Formula, Symmetry, Functional, Volume from machine-learning force field relaxation without DFT refinement [Å³ per atom], ΔE_f (MLIP-only relaxation) [eV/atom], MLIP E_hull (MLIP-relaxed structure) [meV atom⁻¹]
InIBr, C2/c, "the learned potential PET-MAD, at its own relaxed structure and not DFT's", 40.07, -0.758, 26
barium manganese oxide (BaMn2O4), Ama2, "a learned potential, which relaxed it where DFT didn't", 12.92, -2.333, 84